Relaxed structures from a DFT study of IrCl3 adsorbed on Si-terminated IrSi(011) (axes b < a < c) precovered with 7.6 Si per nm²

They can include metastable forms and reference structures, such as a clean host or a free molecule. Learned potentials proposed many of the starting structures, and made any amorphous part.

A slab (Cl3Ir49Si60), relaxed in rev-vdW-DF2 with the first 48 atoms held:
112
Lattice="13.176 0 0 -5.5698 11.9409 0 0 0 25" pbc="T T F"
Si 6.923 2.416 6
Si -0.296 2.818 6
Si 2.237 5.401 6
Si 8.194 5.803 6
Si -2.449 8.386 6
Si 3.507 8.788 6
Si 6.04 11.371 6
Si -1.179 11.774 6
Ir 0.398 0.6 6.788
Ir 4.62 2.107 6.788
Ir 8.888 3.585 6.788
Ir -0.066 5.092 6.788
Ir 4.201 6.571 6.788
Ir 8.423 8.078 6.788
Ir -0.485 9.556 6.788
Ir 3.737 11.063 6.788
Ir 6.696 0.194 7.05
Ir 10.963 1.672 7.05
Ir 2.009 3.179 7.05
Ir 6.277 4.657 7.05
Ir -2.677 6.164 7.05
Ir 1.59 7.643 7.05
Ir 5.812 9.15 7.05
Ir -3.096 10.628 7.05
Si 2.703 0.961 7.837
Si 8.66 1.364 7.837
Si 11.193 3.947 7.837
Si 3.973 4.349 7.837
Si 6.506 6.932 7.837
Si -0.713 7.334 7.837
Si 1.82 9.917 7.837
Si 7.777 10.319 7.837
Si 12.434 0.724 8.916
Si 5.215 1.126 8.916
Si 7.747 3.709 8.916
Si 0.528 4.111 8.916
Si 3.061 6.694 8.916
Si 9.018 7.096 8.916
Si -1.625 9.68 8.916
Si 4.331 10.082 8.916
Ir 10.131 0.415 9.704
Ir 1.222 1.894 9.704
Ir 5.444 3.401 9.704
Ir 9.712 4.879 9.704
Ir 0.758 6.386 9.704
Ir 5.025 7.864 9.704
Ir -3.929 9.371 9.704
Ir 0.339 10.849 9.704
Ir 7.535 1.505 9.965
Ir -1.375 2.985 10.023
Ir 2.845 4.504 9.959
Ir 7.122 5.984 10.024
Ir -1.847 7.471 9.982
Ir 2.434 8.954 10.029
Ir 6.64 10.472 9.986
Ir -2.262 11.937 10.033
Si 3.508 2.298 10.725
Si 9.523 2.647 10.703
Si 4.823 5.65 10.703
Si 7.296 8.293 10.691
Si 0.156 8.608 10.701
Si 2.633 11.249 10.736
Si -4.537 11.6 10.714
Si -1.172 5.273 10.753
Si 0.062 1.999 11.81
Si 6.02 2.417 11.802
Si 8.59 4.97 11.829
Si 1.345 5.478 11.843
Si 3.889 7.98 11.842
Si -3.346 8.434 11.821
Si -0.825 10.947 11.801
Si 5.133 11.406 11.85
Ir 6.727 0.236 12.602
Ir 2.055 3.212 12.56
Ir 6.259 4.645 12.676
Ir -2.654 6.131 12.71
Ir 7.887 7.184 12.736
Ir 5.837 9.151 12.726
Ir 8.35 2.715 12.798
Ir 3.649 5.705 12.823
Ir -1.074 8.665 12.762
Ir 7.426 11.652 12.788
Ir 4.075 1.206 12.875
Ir 10.99 1.687 12.875
Ir -0.568 4.211 12.897
Ir 1.602 7.674 12.87
Ir 3.191 10.202 12.891
Ir -3.079 10.648 12.885
Si 1.758 0.986 13.591
Si 0.876 9.925 13.567
Si 9.068 0.489 13.732
Si 4.414 3.443 13.71
Si 10.319 3.903 13.676
Si -0.316 6.466 13.731
Si 5.673 6.84 13.681
Si 8.205 9.411 13.72
Si 7.309 3.873 14.646
Si 9.206 6.667 14.647
Si 5.363 0.144 14.656
Si 0.754 3.152 14.664
Si 4.405 9.2 14.718
Si -1.704 9.991 14.731
Si 12.258 0.957 14.782
Si 2.872 6.972 14.776
Si 2.802 4.455 15.039
Si 7.374 1.416 15.05
Si 6.57 10.348 15.072
Si -1.808 7.591 15.181
Cl 10.198 4.004 15.999
Cl 6.189 6.573 16.055
Ir 8.212 5.323 16.166
Cl 8.965 6.474 18.099

A slab (Cl3Ir49Si60), relaxed in rev-vdW-DF2 with the first 48 atoms held:
112
Lattice="13.176 0 0 -5.5698 11.9409 0 0 0 25" pbc="T T F"
Si 6.923 2.416 6
Si -0.296 2.818 6
Si 2.237 5.401 6
Si 8.194 5.803 6
Si -2.449 8.386 6
Si 3.507 8.788 6
Si 6.04 11.371 6
Si -1.179 11.774 6
Ir 0.398 0.6 6.788
Ir 4.62 2.107 6.788
Ir 8.888 3.585 6.788
Ir -0.066 5.092 6.788
Ir 4.201 6.571 6.788
Ir 8.423 8.078 6.788
Ir -0.485 9.556 6.788
Ir 3.737 11.063 6.788
Ir 6.696 0.194 7.05
Ir 10.963 1.672 7.05
Ir 2.009 3.179 7.05
Ir 6.277 4.657 7.05
Ir -2.677 6.164 7.05
Ir 1.59 7.643 7.05
Ir 5.812 9.15 7.05
Ir -3.096 10.628 7.05
Si 2.703 0.961 7.837
Si 8.66 1.364 7.837
Si 11.193 3.947 7.837
Si 3.973 4.349 7.837
Si 6.506 6.932 7.837
Si -0.713 7.334 7.837
Si 1.82 9.917 7.837
Si 7.777 10.319 7.837
Si 12.434 0.724 8.916
Si 5.215 1.126 8.916
Si 7.747 3.709 8.916
Si 0.528 4.111 8.916
Si 3.061 6.694 8.916
Si 9.018 7.096 8.916
Si -1.625 9.68 8.916
Si 4.331 10.082 8.916
Ir 10.131 0.415 9.704
Ir 1.222 1.894 9.704
Ir 5.444 3.401 9.704
Ir 9.712 4.879 9.704
Ir 0.758 6.386 9.704
Ir 5.025 7.864 9.704
Ir -3.929 9.371 9.704
Ir 0.339 10.849 9.704
Ir 3.319 0.014 10.024
Ir 7.526 1.5 9.983
Ir -1.369 2.984 10.029
Ir 2.837 4.502 9.986
Ir 7.11 5.967 10.033
Ir -1.838 7.475 9.966
Ir 2.428 8.956 10.023
Ir 6.648 10.475 9.959
Si 3.494 2.322 10.691
Si 9.529 2.638 10.701
Si -1.17 5.279 10.738
Si 4.836 5.629 10.715
Si 7.312 8.268 10.725
Si 0.15 8.618 10.703
Si -4.549 11.62 10.703
Si 2.631 11.244 10.754
Si 0.087 2.01 11.842
Si 6.028 2.464 11.822
Si 8.549 4.978 11.801
Si 3.866 7.97 11.811
Si -3.351 8.389 11.802
Si -0.781 10.942 11.83
Si 5.149 11.449 11.843
Si 1.331 5.437 11.85
Ir -2.646 6.208 12.606
Ir 5.858 9.184 12.559
Ir 6.72 0.163 12.712
Ir 4.085 1.215 12.737
Ir 2.034 3.183 12.726
Ir -3.113 10.616 12.677
Ir 8.299 2.694 12.761
Ir 3.624 5.683 12.789
Ir -1.021 8.686 12.798
Ir 7.453 11.676 12.823
Ir 10.976 1.704 12.869
Ir -0.611 4.233 12.892
Ir 6.295 4.678 12.886
Ir 7.878 7.178 12.876
Ir 1.619 7.658 12.876
Ir 3.236 10.183 12.898
Si 10.249 3.955 13.565
Si 5.562 6.958 13.593
Si 9.059 0.496 13.732
Si 1.87 0.869 13.682
Si 4.402 3.442 13.72
Si -0.305 6.461 13.733
Si 8.217 9.415 13.71
Si 0.948 9.875 13.678
Si 5.405 0.699 14.647
Si -2.06 9.847 14.646
Si 0.603 3.23 14.718
Si 7.673 4.022 14.73
Si 9.165 6.119 14.658
Si 4.56 9.124 14.664
Si 12.247 1.003 14.776
Si 2.885 6.928 14.784
Si 6.606 10.428 15.041
Si 2.768 4.378 15.074
Si -1.997 7.389 15.053
Si 7.568 1.623 15.182
Cl 0.827 9.976 16
Cl 2.387 0.603 16.056
Ir -1.157 11.296 16.168
Cl 5.161 0.499 18.107

A slab (Cl3Ir49Si60), relaxed in rev-vdW-DF2 with the first 48 atoms held:
112
Lattice="13.176 0 0 -5.5698 11.9409 0 0 0 25" pbc="T T F"
Si 6.923 2.416 6
Si -0.296 2.818 6
Si 2.237 5.401 6
Si 8.194 5.803 6
Si -2.449 8.386 6
Si 3.507 8.788 6
Si 6.04 11.371 6
Si -1.179 11.774 6
Ir 0.398 0.6 6.788
Ir 4.62 2.107 6.788
Ir 8.888 3.585 6.788
Ir -0.066 5.092 6.788
Ir 4.201 6.571 6.788
Ir 8.423 8.078 6.788
Ir -0.485 9.556 6.788
Ir 3.737 11.063 6.788
Ir 6.696 0.194 7.05
Ir 10.963 1.672 7.05
Ir 2.009 3.179 7.05
Ir 6.277 4.657 7.05
Ir -2.677 6.164 7.05
Ir 1.59 7.643 7.05
Ir 5.812 9.15 7.05
Ir -3.096 10.628 7.05
Si 2.703 0.961 7.837
Si 8.66 1.364 7.837
Si 11.193 3.947 7.837
Si 3.973 4.349 7.837
Si 6.506 6.932 7.837
Si -0.713 7.334 7.837
Si 1.82 9.917 7.837
Si 7.777 10.319 7.837
Si 12.434 0.724 8.916
Si 5.215 1.126 8.916
Si 7.747 3.709 8.916
Si 0.528 4.111 8.916
Si 3.061 6.694 8.916
Si 9.018 7.096 8.916
Si -1.625 9.68 8.916
Si 4.331 10.082 8.916
Ir 10.131 0.415 9.704
Ir 1.222 1.894 9.704
Ir 5.444 3.401 9.704
Ir 9.712 4.879 9.704
Ir 0.758 6.386 9.704
Ir 5.025 7.864 9.704
Ir -3.929 9.371 9.704
Ir 0.339 10.849 9.704
Ir 7.531 1.512 9.934
Ir -1.374 2.983 10.02
Ir 2.844 4.501 9.953
Ir -1.848 7.484 9.962
Ir 2.425 8.941 10.009
Ir 6.643 10.472 9.958
Ir -2.274 11.936 10.038
Ir 7.112 5.975 10.059
Si 3.508 2.301 10.719
Si 9.533 2.639 10.663
Si -1.171 5.282 10.728
Si 4.824 5.629 10.726
Si 7.312 8.278 10.736
Si 0.151 8.594 10.7
Si 2.666 11.233 10.69
Si -4.557 11.597 10.722
Si 0.019 1.989 11.812
Si 5.994 2.457 11.814
Si 8.548 4.978 11.838
Si 1.325 5.452 11.837
Si 3.869 7.958 11.817
Si -3.374 8.435 11.839
Si -0.902 10.903 11.779
Si 5.104 11.455 11.866
Ir 6.688 0.152 12.366
Ir 2.032 3.191 12.541
Ir -2.659 6.156 12.588
Ir 5.838 9.187 12.582
Ir 8.281 2.669 12.665
Ir 3.624 5.688 12.827
Ir -1.085 8.674 12.77
Ir 7.396 11.676 12.801
Ir 4.08 1.196 12.856
Ir 10.925 1.708 12.906
Ir -0.624 4.188 12.868
Ir 6.278 4.623 12.893
Ir 7.87 7.191 12.884
Ir 1.591 7.653 12.855
Ir 3.188 10.181 12.872
Ir -3.109 10.652 12.922
Si 0.887 9.934 13.527
Si 1.748 0.989 13.578
Si 5.574 6.934 13.615
Si 8.906 0.511 13.734
Si 10.195 3.948 13.707
Si -0.333 6.439 13.705
Si 4.383 3.41 13.752
Si 8.178 9.428 13.751
Si 5.536 0.161 14.549
Si 0.663 3.14 14.639
Si 4.481 9.127 14.647
Si 7.431 3.628 14.719
Si 9.366 6.513 14.65
Si -1.65 10.066 14.739
Si 12.183 0.995 14.797
Si 2.808 6.957 14.811
Si 2.712 4.417 14.979
Si 6.525 10.41 15.02
Si -1.743 7.651 15.148
Si 7.448 1.299 15.475
Ir 9.261 4.591 15.922
Cl 7.054 5.076 16.626
Cl 11.297 3.938 16.651
Cl 7.866 1.201 17.531

A slab (Cl3Ir49Si60), relaxed in rev-vdW-DF2 with the first 48 atoms held:
112
Lattice="13.176 0 0 -5.5698 11.9409 0 0 0 25" pbc="T T F"
Si 6.923 2.416 6
Si -0.296 2.818 6
Si 2.237 5.401 6
Si 8.194 5.803 6
Si -2.449 8.386 6
Si 3.507 8.788 6
Si 6.04 11.371 6
Si -1.179 11.774 6
Ir 0.398 0.6 6.788
Ir 4.62 2.107 6.788
Ir 8.888 3.585 6.788
Ir -0.066 5.092 6.788
Ir 4.201 6.571 6.788
Ir 8.423 8.078 6.788
Ir -0.485 9.556 6.788
Ir 3.737 11.063 6.788
Ir 6.696 0.194 7.05
Ir 10.963 1.672 7.05
Ir 2.009 3.179 7.05
Ir 6.277 4.657 7.05
Ir -2.677 6.164 7.05
Ir 1.59 7.643 7.05
Ir 5.812 9.15 7.05
Ir -3.096 10.628 7.05
Si 2.703 0.961 7.837
Si 8.66 1.364 7.837
Si 11.193 3.947 7.837
Si 3.973 4.349 7.837
Si 6.506 6.932 7.837
Si -0.713 7.334 7.837
Si 1.82 9.917 7.837
Si 7.777 10.319 7.837
Si 12.434 0.724 8.916
Si 5.215 1.126 8.916
Si 7.747 3.709 8.916
Si 0.528 4.111 8.916
Si 3.061 6.694 8.916
Si 9.018 7.096 8.916
Si -1.625 9.68 8.916
Si 4.331 10.082 8.916
Ir 10.131 0.415 9.704
Ir 1.222 1.894 9.704
Ir 5.444 3.401 9.704
Ir 9.712 4.879 9.704
Ir 0.758 6.386 9.704
Ir 5.025 7.864 9.704
Ir -3.929 9.371 9.704
Ir 0.339 10.849 9.704
Ir 3.318 0 10.029
Ir 7.524 1.518 9.987
Ir -1.377 2.984 10.032
Ir 2.849 4.492 9.968
Ir 7.116 5.972 10.021
Ir -1.84 7.49 9.963
Ir 2.437 8.97 10.028
Ir 6.643 10.455 9.989
Si 3.516 2.295 10.739
Si 9.524 2.647 10.714
Si -1.179 5.284 10.732
Si 4.839 5.636 10.698
Si 0.139 8.636 10.704
Si 2.61 11.28 10.692
Si -4.528 11.594 10.703
Si 7.315 8.258 10.764
Si 0.066 2 11.802
Si 6.021 2.458 11.85
Si 8.559 4.995 11.812
Si 1.341 5.412 11.803
Si 3.921 7.974 11.836
Si -3.336 8.471 11.844
Si -0.791 10.973 11.843
Si 5.149 11.424 11.823
Ir 2.045 3.232 12.609
Ir -2.628 6.209 12.574
Ir 6.72 0.208 12.728
Ir 1.593 7.642 12.684
Ir 5.844 9.14 12.744
Ir 3.203 10.187 12.74
Ir 8.315 2.701 12.788
Ir 3.677 5.706 12.793
Ir -1.025 8.693 12.828
Ir 7.423 11.659 12.764
Ir 4.076 1.256 12.896
Ir 10.986 1.702 12.875
Ir -0.606 4.205 12.886
Ir 6.313 4.68 12.874
Ir 7.926 7.211 12.912
Ir -3.075 10.665 12.873
Si 1.762 0.975 13.573
Si 10.252 3.976 13.592
Si 9.097 0.461 13.719
Si 4.382 3.488 13.722
Si -0.273 6.441 13.714
Si 5.637 6.895 13.68
Si 8.197 9.455 13.746
Si 0.99 9.84 13.681
Si 2.556 6.771 14.636
Si 5.292 0.257 14.724
Si 12.334 1.034 14.735
Si 0.673 3.119 14.658
Si 9.25 6.147 14.675
Si 4.468 9.581 14.676
Si 7.58 3.95 14.781
Si -1.8 9.965 14.775
Si 7.461 1.405 15.069
Si 2.69 4.359 15.092
Si -1.872 7.451 15.063
Si 6.645 10.553 15.129
Cl 5.456 6.907 16.003
Cl 1.455 9.485 16.061
Ir 3.431 8.167 16.165
Cl 2.67 6.942 18.052

A slab (Cl3Ir49Si60), relaxed in rev-vdW-DF2 with the first 48 atoms held:
112
Lattice="13.176 0 0 -5.5698 11.9409 0 0 0 25" pbc="T T F"
Si 6.923 2.416 6
Si -0.296 2.818 6
Si 2.237 5.401 6
Si 8.194 5.803 6
Si -2.449 8.386 6
Si 3.507 8.788 6
Si 6.04 11.371 6
Si -1.179 11.774 6
Ir 0.398 0.6 6.788
Ir 4.62 2.107 6.788
Ir 8.888 3.585 6.788
Ir -0.066 5.092 6.788
Ir 4.201 6.571 6.788
Ir 8.423 8.078 6.788
Ir -0.485 9.556 6.788
Ir 3.737 11.063 6.788
Ir 6.696 0.194 7.05
Ir 10.963 1.672 7.05
Ir 2.009 3.179 7.05
Ir 6.277 4.657 7.05
Ir -2.677 6.164 7.05
Ir 1.59 7.643 7.05
Ir 5.812 9.15 7.05
Ir -3.096 10.628 7.05
Si 2.703 0.961 7.837
Si 8.66 1.364 7.837
Si 11.193 3.947 7.837
Si 3.973 4.349 7.837
Si 6.506 6.932 7.837
Si -0.713 7.334 7.837
Si 1.82 9.917 7.837
Si 7.777 10.319 7.837
Si 12.434 0.724 8.916
Si 5.215 1.126 8.916
Si 7.747 3.709 8.916
Si 0.528 4.111 8.916
Si 3.061 6.694 8.916
Si 9.018 7.096 8.916
Si -1.625 9.68 8.916
Si 4.331 10.082 8.916
Ir 10.131 0.415 9.704
Ir 1.222 1.894 9.704
Ir 5.444 3.401 9.704
Ir 9.712 4.879 9.704
Ir 0.758 6.386 9.704
Ir 5.025 7.864 9.704
Ir -3.929 9.371 9.704
Ir 0.339 10.849 9.704
Ir 3.309 -0.001 10.032
Ir 7.536 1.507 9.967
Ir -1.374 2.987 10.021
Ir 2.847 4.505 9.962
Ir 7.123 5.985 10.028
Ir -1.846 7.47 9.989
Ir 2.434 8.956 10.03
Ir 6.641 10.473 9.986
Si 3.508 2.299 10.731
Si 9.525 2.65 10.698
Si 4.825 5.65 10.704
Si 7.297 8.295 10.692
Si 0.158 8.609 10.703
Si 2.633 11.251 10.738
Si -4.536 11.602 10.714
Si -1.175 5.273 10.764
Si 0.069 2.009 11.812
Si 6.027 2.426 11.803
Si 8.607 4.987 11.836
Si 1.351 5.485 11.844
Si 3.894 7.986 11.843
Si -3.342 8.438 11.823
Si -0.818 10.954 11.802
Si 5.137 11.412 11.85
Ir 6.731 0.245 12.608
Ir 2.058 3.222 12.572
Ir 6.279 4.656 12.683
Ir -2.646 6.153 12.744
Ir 7.889 7.201 12.74
Ir 5.836 9.162 12.726
Ir 8.363 2.72 12.793
Ir 3.661 5.707 12.828
Ir -1.068 8.673 12.764
Ir 7.431 11.656 12.788
Ir 4.081 1.219 12.885
Ir 10.999 1.693 12.873
Ir -0.564 4.224 12.91
Ir 1.611 7.678 12.874
Ir 3.192 10.21 12.895
Ir -3.074 10.656 12.876
Si 1.762 0.991 13.592
Si 0.878 9.93 13.573
Si 9.068 0.501 13.721
Si 4.413 3.454 13.714
Si 10.323 3.908 13.68
Si -0.294 6.468 13.746
Si 5.676 6.854 13.681
Si 8.213 9.415 13.719
Si 7.242 3.786 14.635
Si 5.36 0.132 14.657
Si 0.761 3.16 14.674
Si 9.152 6.592 14.676
Si 4.409 9.21 14.722
Si -1.727 9.988 14.736
Si 12.264 0.964 14.782
Si 2.886 6.978 14.776
Si 7.375 1.372 15.09
Si 2.814 4.465 15.062
Si -1.847 7.564 15.127
Si 6.576 10.36 15.067
Cl 10.144 3.92 16.003
Cl 6.141 6.497 16.063
Ir 8.117 5.178 16.166
Cl 7.364 3.962 18.061
